Computed values

Within GGA-PBEsol, titanite-type CaSi2O5 (C2/c, #15) is found to have an effective mass of electrons of 0.44 m₀.
Within HSE06+D3(BJ), C7H8S (P21, #4) is found to have an effective mass of electrons of 1.33 m₀.
Within r²SCAN, Ba6Au3Sb2As (C2/c) is found to have an effective mass of electrons of 0.18 m₀.
ordered Si0.5Ge0.5S2 (I-4, #82) (-2% biaxial strain parallel to (100)) was studied in SCAN, where its effective mass of electrons equals 0.94 m₀.
Within GGA-PBEsol, Nb4Ir4Ga2BiSb (I-4, #82) (remark: doubtful) is found to have an effective mass of electrons of 0.24 m₀.
Within r²SCAN, Zn4SSe3 (Amm2) is found to have an effective mass of electrons of 0.14 m₀.
Within PBEsol+D3, Mg3Cd3S4Se2 (P3m1, #156) (+1.5% biaxial strain parallel to (0001)) is found to have an effective mass of electrons of 0.17 m₀.
K2Ga2As3 (P21/c, #14) (+2.25% [100] uniaxial strain) was studied in GAM, where its effective mass of electrons equals 0.16 m₀.
K3Nb2S11 (C2/c, #15) was studied in AM05 (remark: doubtful: the differences between the cells may be largely numerical noise or rounding), where its effective mass of electrons equals 3.23 m₀.
Within r2SCAN+D3(BJ), TiSHCl (R3m, #160) (-0.8% biaxial strain parallel to (0001)) is found to have an effective mass of electrons of 1.53 m₀.
Within DFT-LDA, ordered Ba1.5Ca0.5WO3F4 (P1, #1) (remark: doubtful) is found to have an effective mass of electrons of 2.84 m₀.
Within AK13, MgSiO3 post-perovskite (Cmcm, #63) (-1.2% [100] uniaxial strain) is found to have an effective mass of electrons of 0.45 m₀.
Cd2ZnSSe2 (Cmc21, #36) (-2.4% [100] uniaxial strain) was studied in mBJ, where its effective mass of electrons equals 0.20 m₀.
pyrite-type SiN2 was studied in GGA-PBEsol, where its effective mass of electrons equals 0.64 m₀.
Within DFT-LDA, PbSnS2 (Amm2) (-1% biaxial strain in the (001) plane) (remark: doubtful: the gap is so narrow that the bands may be inverted) is found to have an effective mass of electrons of 0.20 m₀.
Within DFT-LDA, K4WO5 (I4, #79) (+2% (110) biaxial strain, out-of-plane dimension fixed) is found to have an effective mass of electrons of 0.65 m₀.
Within r2SCAN+D3(BJ)-ATM, C6H4F4Br2Bi2 (P-1, #2) is found to have an effective mass of electrons of 1.54 m₀.
Within r2SCAN+D4, GaAl4As2Sb3 (I-4m2) (-1.5% biaxial strain in the (001) plane, other dimensions held) (remark: doubtful) is found to have an effective mass of electrons of 0.29 m₀.
ZnNbVO6 (Cm, #8) (uniaxial ε_[100] = +2%, ε⊥ = 0) was studied in DFT-LDA (remark: doubtful), where its effective mass of electrons equals 2.77 m₀.
GeH3BCl5PSi (P21/m) (at 1 GPa) was studied in r2SCAN+rVV10, where its effective mass of electrons equals 1.80 m₀.
Within DFT-LDA, Rb2CdTiO4 (I-4, #82) is found to have an effective mass of electrons of 0.61 m₀.
Within TASK, Ga2Si2O7 (C2/m, #12) (-3.6% [001] uniaxial strain) is found to have an effective mass of electrons of 0.45 m₀.
C2H6N10S2 (P-1, #2) was studied in DFT-LDA, where its effective mass of electrons equals 2.62 m₀.
Ag3TaSSe3 (R3m, #160) (+2% (11-20) biaxial strain, out-of-plane dimension fixed) was studied in HSE, where its effective mass of electrons equals 0.50 m₀.
wurtzite ZnTe (P63mc) (-1.5% biaxial strain in the (11-20) plane) was studied in HSE, where its effective mass of electrons equals 0.15 m₀. Experiment gives unstrained ZnTe (F-43m) an electron mass of 0.124 m_e.
Si3Ge4 (C2/m, #12) was studied in GGA-PBEsol (remark: doubtful), where its effective mass of electrons equals 0.26 m₀.
R-Nb2O5 (C2/m) (-2% biaxial strain in the (010) plane) was studied in GGA-PBEsol, where its effective mass of electrons equals 0.52 m₀. When Nb2O5 (α) is measured, the electron mass is 4 m_e (oxygen-deficient, n-type, Seebeck effect).
In2PbZrO6 (R3) was studied in r²SCAN, where its effective mass of electrons equals 0.92 m₀.
HfPt2Se6 (C2/m, #12) was studied in r²SCAN, where its effective mass of electrons equals 0.62 m₀.
KLiWO4 (I-4, #82) was studied in r²SCAN, where its effective mass of electrons equals 0.92 m₀.
scheelite-type SrMoO4 was studied in GGA-PBEsol, where its effective mass of electrons equals 2.27 m₀.
Within GGA-PBEsol, YLa2O4Cl (P4/mmm) is found to have an effective mass of electrons of 0.60 m₀.